compound	symmetry	method	cell volume per atom [A^3/atom]
trigonal F$_{2}$HfO$_{2}$Tl$_{2}$	P-3m1, trigonal	hybrid DFT (HSE06)	17.8
LiAlSiSe4	I-4	r2SCAN+rVV10	23.7
trigonal F$_{9}$InZr$_{2}$	P321, trigonal	DFT (PBE)	21.2
tetragonal I$_{2}$InLi	I4/mcm, tetragonal	hybrid DFT (HSE06)	33.5
cubic Cl$_{3}$MnTl	-	r2SCAN+U	25.4
KTaSiO5	P-3m1	DFT (r2SCAN)	14.4
tetragonal CaGe$_{4}$LuRu$_{4}$	P4/mmm, tetragonal	DFT (r2SCAN)	17.7
tetragonal CuOPrSe	P4/nmm, tetragonal	DFT (PBE)	18.2